First-principles data

A slab model of the (100) surface of silica (about 13 Å thick, with Se for the outermost O) was studied in PBE (remark: doubtful), where its electronic DOS in a window of about ±0.2 eV centered on the Fermi energy equals 0.059 states/eV per atom.

aluminum tantalate in I4_1md, tetragonal was studied in HSE06@PBE, where its computed minimum direct band gap equals 4.600 eV.

NaMnFeAs2 in Cmme, orthorhombic was studied in PBE, where its net spin moment equals 0.65 μB per atom.

Within PBEsol, the (11-20) surface of HfSiC2 in P3m1 (5.0 Å film) is found to have an E_vac − E_VBM of 3.73 eV.

A barium-for-lanthanum substitution in LaAl2Ge2 in P-3m1, trigonal (1 in 6) was studied in PBE, where its unit-cell edge length a equals 4.323 angstrom, its lattice constant c equals 7.137 angstrom, its ⟨d⟩ from the doped site to its 6 NNs equals 3.225 angstrom and its ΔV/V (per-atom volumes) equals 1.350 %.

Within PBE, a nanosheet of NbSSe in P-3m1, trigonal (4 layers) is found to have an electronic DOS in a window of about ±0.2 eV centered on the Fermi energy of 0.870 states/eV per atom.

Within MACE-MPA-0 (machine-learned potential), the fluorite-type cobalt disilicide (111) surface (9.3 Å film) is found to have a surface formation energy of 1.50 J m⁻².

Within r2SCAN+D3(BJ), the Zn2SSe (11-20) surface in P3m1, trigonal (3.9 Å film) is found to have an E_vac − E_VBM of 6.41 eV.